First-principles data

tetragonal Cr2Ge2Sc (I4/mmm), (001) plane strained biaxially by -1.5% by SOGGA => mean density of states in a window of roughly ±0.2 eV centred on EF 0.544 states/eV per atom, maximum local spin moment 1.810 μB, strain energy Es 4.524 meV/atom, average of the two in-plane principal stresses (tension taken as positive) -2.767 GPa
hexagonal CuP2Zr6 (P-62m) by GGA-PBEsol => mean density of states in a window of roughly ±0.2 eV centred on EF 0.950 states/eV per atom, isotropic shear modulus μ (Hill approximation) 67.37 GPa, VRH Young's modulus 173.6 GPa, elastic tensor component C11 219.6 GPa, elastic tensor component C12 98.08 GPa, elastic tensor component C13 97.44 GPa
monoclinic Hg2MgTe3 (Cc) by WC => theoretical VBM–CBM gap 0.2 eV
orthorhombic CoPd2 (Cmcm), 90° spiral magnetic order by GGA-PBEsol => magnetic moment 0.0 Bohr magnetons per atom
tetragonal CuN2Ni7 (P4/mmm), with the lattice vectors of Mn7CuN2 by HSE12s => theoretical VBM–CBM gap 0.0 eV
rhombohedral Cs3H3MoO3 (R3), +2% uniaxial strain parallel to [1-100] by HSE (remark: doubtful: the cell's symmetry or starting geometry may have kept it from a lower structure) => c-axis lattice parameter 16.22 Å, d_min(Cs–first shell) 2.899 Å, longest center-to-vertex distance in the Cs coordination polyhedron 3.357 Å, mean ε_trans -0.634 %
Cu2ZnGa2S5 (Cm), +2.4% biaxial strain in the (010) plane by GGA-PBEsol => V/N 19 Å³/atom
monoclinic Bi4P4S3Se8Te (Pm) by r²SCAN+D3(BJ) (remark: doubtful: the gap is so narrow that the bands may be crossed or inverted) => theoretical minimum direct band gap 0.057 eV
rhombohedral Al3Bi3In4P4 (R3m) by MACE-MPA-0 (machine-learned potential) => elastic tensor component C44 15.66 GPa, Poisson's ratio from the Hill-averaged bulk and shear moduli 0.361, vL (polycrystal) 3.852 km s⁻¹, transverse sound velocity vt of the polycrystalline aggregate 1.795 km s⁻¹, θD from the mean sound velocity 196.2 K
CrPd2Rh (P4/mmm) by r²SCAN (remark: doubtful) => crystal density 10.59 g/cc, mean nearest-neighbour (NN) spacing 2.731 Å, a-axis lattice constant 3.862 Å, c-axis lattice parameter 3.868 Å, avg. NN distance at the Pd site (12 neighbors) 2.732 Å
orthorhombic HfN4TiV (Cmc21) by HSE => ΔEf -1.4 eV per atom
Mn5Pt2PdNi2 (P4/mmm) by MACE-MPA-0 (machine-learned potential) => elastic tensor component C44 108.5 GPa, Poisson's ratio from the Hill-averaged bulk and shear moduli 0.359, vL (polycrystal) 4.793 km s⁻¹, transverse sound velocity vt of the polycrystalline aggregate 2.248 km s⁻¹, θD from the mean sound velocity 311.9 K
hexagonal AsIn (P-6m2) by HISS+SOC => theoretical VBM–CBM gap 0.0 eV [experiment: AsIn (zinc blende, F-43m): band gap = 0.36 eV]
cubic BMn6Zr2 (Fm-3m), parallel spin alignment by r²SCAN => maximum local spin moment 2.683 μB
tetragonal AsTa (I41md), +5.4% [110]/[001] shear strain by LDA => theoretical VBM–CBM gap 0.0 eV
triclinic C16H4Br4N4 (P-1), (100)-plane biaxial strain: +3.6%, cell clamped out of plane by vdW-DF2 => directionally averaged hole effective mass (harmonic mean) 2.179 mₑ